Computed values

At the PBEsol+D3(BJ) level, a sheet of SbBr3 (C2/m) (2 layers) shows an electron affinity of 4.3 eV.

At the HSE03 level, a (10-10)-oriented film of Cd1 Se1 (around 11 Å in thickness) shows an electron affinity of 4.1 eV.